Within r²SCAN, CuSbSe (space group P213, no. 198) is found to have a calculated band gap with spin-orbit coupling of 0.00 eV.
Y5GaTe5 (space group C2/m, no. 12) was studied in HSE06, where its calculated band gap with spin-orbit coupling equals 0.00 eV.
SrCaAu2 (space group Amm2) was studied in r²SCAN, where its calculated band gap with spin-orbit coupling equals 0.00 eV.
Ba2IrPt3Sb4 (space group P-4m2, no. 115) was studied in r²SCAN, where its calculated band gap with spin-orbit coupling equals 0.00 eV.